Simulation summary

LDA predicts that IrCuAl$_2$ intermetallic in P4/mmm (-1% biaxial strain parallel to (100)) has a calculated band gap of 0.0 eV.